Calculated properties

Task: estimate the DFT-r2SCAN result for Lu2CuPS2 (space group R3m).
Answer: net magnetic moment μ 0.00 μB per atom